Calculated properties

DD-PBE0 on HSE06 geometries run on β-Si₃N₄ (space group P6₃/m), Au incorporated on the Si sublattice, charge -2, spin 1/2, about C1 symmetry, nucleus: N with 2 Si at 1.65 Å and 1 Au at 2.04 Å, 2.04 Å from the atom with the most spin finished: a_iso(¹⁴N) = 16.2 MHz, ¹⁴N anisotropic hyperfine constant b (A∥ = a + 2b) = 4.14 MHz, ¹⁴N NQCC = -2.11 MHz, net unpaired spin inside the atomic Voronoi polyhedron = 0.085 electrons